crystal & symmetry & case & method & DOS near EF (about ±0.2 eV) [states/eV per atom] \\
\hline
MgPt2Zn2Ga2 & R-3m & (11-20) surface, 4.3 Å film & DFT-r2SCAN & 0.448 \\
La₂Rh₂Pd(100) & P4/mbm & 11.0 Å thin film & HISS & 0.349 \\